First-principles data

Task: estimate the rev-vdW-DF2 with HSE06 band edges result for a Ba_Si center in 4H-SiC in P6_3mc (Wyckoff site 2a, coordination number 4 with C ligands, mean distance 1.88 Å, each chemical potential equal to the energy per atom of the pure element) (remark: not converged with the cell's size; not checked against measurements).
Answer: formation energy with Fermi level in mid gap 8.77 eV and most stable charge with Fermi level in mid gap -1 e

Q: What does rev-vdW-DF2 with HSE06 band edges give for an As_Si center in α-Si3N4 (at the 6c position, 4 × N at ⟨d⟩ = 1.74 Å, Δμ = 0 for every species exchanged, relative to its elemental phase) (remark: not checked against measurements)?
A: The formation energy with Fermi level in mid gap is 5.55 eV and the most stable charge with Fermi level in mid gap is 1 e.

Q: What does rev-vdW-DF2 with HSE06 band edges give for a Na_i center in Si (each chemical potential set to the energy per atom of the pure element) (remark: a lower state may be missing; not checked against measurements)?
A: The formation energy with Fermi level in mid gap is 1.68 eV and the most stable charge with Fermi level in mid gap is 1 e.

Task: estimate the HSE result for an As_B center in h-BN (each chemical potential set to the energy per atom of the pure element) (remark: not checked against measurements).
Answer: formation energy with Fermi level in mid gap 5.29 eV, most stable charge with Fermi level in mid gap 0.00 e, formation energy with Fermi level at valence band top (charge +2) 3.82 eV, formation energy with Fermi level at valence band top (charge +1) 4.44 eV, formation energy with Fermi level at valence band top (charge 0) 5.29 eV and formation energy with Fermi level at valence band top (charge -2) 15.67 eV

Task: estimate the rev-vdW-DF2 with HSE06 band edges result for a B_i center in zircon-type HfSiO4 (each chemical potential set to the energy per atom of the pure element) (remark: a lower state may be missing; an unsure finite-size correction; not checked against measurements).
Answer: formation energy with Fermi level in mid gap 2.92 eV and most stable charge with Fermi level in mid gap 3 e

Q: What does HSE give for a Sn_Al center in rhombohedral LaAlO3 in R-3c (each chemical potential set to the energy per atom of the pure element) (remark: not checked against measurements)?
A: The formation energy with Fermi level in mid gap is 5.00 eV, the most stable charge with Fermi level in mid gap is 1 e and the formation energy with Fermi level at valence band top (charge +1) is 2.29 eV.

Task: estimate the r2SCAN+rVV10 with HSE06 band edges result for Br on S's site in 2H-WS2 in P63/mmc (with the pure elements as reservoirs) (remark: not checked against measurements).
Answer: formation energy with Fermi level in mid gap 1.93 eV and most stable charge with Fermi level in mid gap 1 e

Q: What does HSE give for a S_P center in GaP (each chemical potential set to the energy per atom of the pure element) (remark: not checked against measurements)?
A: The formation energy with Fermi level in mid gap is -0.01 eV, the most stable charge with Fermi level in mid gap is 1 e, the formation energy with Fermi level at valence band top (charge +1) is -1.14 eV and the formation energy with Fermi level at valence band top (charge 0) is 1.04 eV.

Task: estimate the r2SCAN+rVV10 with HSE06 band edges result for an Al_i center in Ge4Se3S in P-1 (ordered structure, atoms exchanged with the bulk elements) (remark: a lower state may be missing; not checked against measurements).
Answer: formation energy with Fermi level in mid gap 0.57 eV and most stable charge with Fermi level in mid gap 1 e

Q: What does r2SCAN with HSE06 band edges give for an Al_Hf center in HfZrO4 in Cmmm (each chemical potential set to the energy per atom of the pure element) (remark: not checked against measurements)?
A: The formation energy with Fermi level in mid gap is 3.18 eV and the most stable charge with Fermi level in mid gap is -1 e.

Q: What does rev-vdW-DF2 with HSE06 band edges give for a B_i center in ZnSe (each chemical potential set to the energy per atom of the pure element) (remark: a lower state may be missing; not checked against measurements)?
A: The formation energy with Fermi level in mid gap is 3.65 eV and the most stable charge with Fermi level in mid gap is 1 e.

Q: What does rev-vdW-DF2 with HSE06 band edges give for a Zr_Li center in ferroelectric LiNbO3 in R3c (each chemical potential set to the energy per atom of the pure element) (remark: not checked against measurements)?
A: The formation energy with Fermi level in mid gap is -4.97 eV and the most stable charge with Fermi level in mid gap is 3 e.

Q: What does r2SCAN with HSE06 band edges give for Mg on Ti's site in cubic SrTiO3 in Pm-3m (with the pure elements as reservoirs) (remark: not checked against measurements)?
A: The formation energy with Fermi level in mid gap is 4.10 eV and the most stable charge with Fermi level in mid gap is -2 e.

Q: What does rev-vdW-DF2 with HSE06 band edges give for a Cu_i center in baddeleyite (ZrO2) (each chemical potential set to the energy per atom of the pure element) (remark: a lower state may be missing; not checked against measurements)?
A: The formation energy with Fermi level in mid gap is 2.08 eV and the most stable charge with Fermi level in mid gap is 1 e.

Q: What does rev-vdW-DF2 with HSE06 band edges give for a N_i center in orthorhombic GeSe (each chemical potential set to the energy per atom of the pure element) (remark: a lower state may be missing; not checked against measurements)?
A: The formation energy with Fermi level in mid gap is 1.87 eV and the most stable charge with Fermi level in mid gap is -1 e.

Task: estimate the HSE result for Y on Ga's site in CuAu-ordered GaAlAs2 in P-4m2 (an ordered alloy, with the pure elements as reservoirs) (remark: a hybrid suits this metal reservoir poorly; not checked against measurements).
Answer: formation energy with Fermi level in mid gap -0.50 eV, most stable charge with Fermi level in mid gap 0.00 e and formation energy with Fermi level at valence band top (charge 0) -0.50 eV